{"formula": "Li2InCl3", "sg": "Immm", "xc": "HSE06", "wavenumber of the lowest-lying optical phonon at the Brillouin zone centre (negative if imaginary) [cm⁻¹]": -27.02}
{"formula": "trigonal Pt₃SSe₄Te", "sg": "P3m1", "xc": "r2SCAN+D3(BJ)", "heat of formation [eV/atom]": -0.42}
{"formula": "monoclinic Cu₂GaS₃", "sg": "Cm", "xc": "r2SCAN", "density of electronic states g(E) within roughly 0.4 eV on either side of the Fermi level [states/eV per atom]": 0.497, "highest Γ-point phonon frequency of the simulation cell [cm⁻¹]": 365.3}
{"formula": "rhombohedral Al₃O₇P", "sg": "R3m", "xc": "LDA", "electron band mass [m_0]": 0.45}
{"formula": "rhombohedral GaLiTe₂", "sg": "R-3m", "xc": "LDA", "density of electronic states g(E) within roughly 0.2 eV on either side of the Fermi level [states/eV per atom]": 0.392, "Fermi-surface average of vF [10⁵ m/s]": 4.707}
{"formula": "Mg2SSe", "sg": "I-42d", "xc": "r2SCAN", "computed smallest valence-to-conduction band gap at the same k-point [eV]": 3.635}
{"formula": "rhombohedral C₄MoVW₂", "sg": "R3m", "case": "in the Ti₂VMoC₄ lattice", "xc": "HSE06", "density of electronic states g(E) within roughly 0.2 eV on either side of the Fermi level [states/eV per atom]": 0.463}
{"formula": "Cu2CoSiSe2Te2", "sg": "C2", "xc": "HSE06", "remark": "not the ground state", "magnetic moment [μB/atom]": 0.38}
{"formula": "cubic CuInMg", "sg": "F-43m", "xc": "HSE06", "computed energy gap [eV]": 0.00}
{"formula": "trigonal S₂Se₃TeZn₆", "sg": "P3m1", "xc": "r2SCAN", "heat of formation [eV/atom]": -0.81}
{"formula": "tetragonal AlCs₂H₅", "sg": "P4/mmm", "xc": "PET-MAD-S 1.6 (machine-learned potential)", "K0 [GPa]": 17}
{"formula": "tetragonal MoTa₃W₂", "sg": "P4/mmm", "xc": "r2SCAN", "density of electronic states g(E) within roughly 0.2 eV on either side of the Fermi level [states/eV per atom]": 0.714}
{"formula": "TiZn2Si", "sg": "P4/mmm", "xc": "HSE06", "K0 [GPa]": 124}
{"formula": "orthorhombic InMgS₄Sc", "sg": "Imma", "xc": "PET-OMAD-S (machine-learned potential)", "remark": "without LO-TO splitting", "ω_max(Γ) [cm⁻¹]": 373}
{"formula": "orthorhombic AlB₂GaN₄", "sg": "Amm2", "xc": "r2SCAN", "remark": "doubtful", "electron band mass [m_0]": 0.49}
{"formula": "trigonal BGa₄N₆Y", "sg": "P3m1", "xc": "GW (G₀W₀@PBE)", "computed energy gap [eV]": 2.49}